DFT results

triclinic CaC2As2 (space group P-1) by r²SCAN -> ΔH_f -0.46 eV atom⁻¹
MgAl2SiC3 (space group Pnma) by r²SCAN -> ΔH_f -0.18 eV atom⁻¹